Computed values

## Tb2O3/single-layer WS2 interface
r2SCAN with hybrid band edges results
remark: a learned potential made the glass; this method failed its lab check; 4f levels left out
conduction band offset (CBO, the insulator minus the semiconductor): 2.764 eV
valence band offset (VBO, barrier for holes from the semiconductor into the insulator): 0.304 eV

## IrGe deposited on 4H-SiC(000-1)
r2SCAN with HSE06 band edges results
remark: this method failed its lab check
electron barrier height: 1.27 eV
hole barrier height: 1.86 eV

## Hf4CuSi4 deposited on 3C-SiC(110)
r2SCAN with HSE06 band edges results
remark: this method failed its lab check
electron barrier height: 0.43 eV
hole barrier height: 1.79 eV

## single-layer PdS2/Bi(0001)
r2SCAN+rVV10 with HSE06 band edges results
remark: this method failed a lab check: a barrier's change between two contacts, against spectra
electron barrier height: 0.412 eV
hole barrier height: 1.825 eV

## amorphous Ba0.8Nb0.2O1.11N0.12 on 4H-SiC
r2SCAN with hybrid band edges results
remark: a learned potential made the glass; this method failed a lab check: barrier for electrons
conduction band offset (CBO, the insulator minus the semiconductor): -0.295 eV

## Sc(0001)/scheelite-type CaMoO4(112) interface
r2SCAN+rVV10 with HSE06 band edges results
remark: the interface didn't stay intact
electron barrier height: 0.69 eV

## Ti8Se3(001) (C2/m)/AlP(110) (F-43m) interface
r2SCAN+rVV10 with HSE06 band edges results
remark: this method failed a lab check: a barrier's change between two metals on one substrate
electron barrier height: 0.67 eV
hole barrier height: 1.60 eV

## La0.7Al0.3O1.5/GaN interface
r2SCAN with hybrid band edges results
remark: a learned potential made the glass; this method failed a lab check: barrier for electrons
conduction band offset (CBO, the insulator minus the semiconductor): 1.714 eV

## Cd deposited on InAs(001)
r2SCAN with HSE06 band edges results
remark: this method failed a lab check: a barrier's change between two contacts on one III–V crystal; this method failed a lab check: a barrier's change between two nitrides or other such compounds on Si or Ge
electron barrier height: -0.23 eV
hole barrier height: 0.48 eV

## RuAl(110)/β-YF3-type YF3(010) interface
r2SCAN+rVV10 with HSE06 band edges results
electron barrier height: 3.64 eV

## MnSi on Si(001), with segregated Pt
r2SCAN with HSE06 band edges results
remark: this method failed its lab check
electron barrier height: 0.70 eV
hole barrier height: 0.42 eV

## CaMg2 deposited on GaN(10-10)
r2SCAN with HSE06 band edges results
remark: this method failed its lab check
electron barrier height: 1.42 eV
hole barrier height: 1.73 eV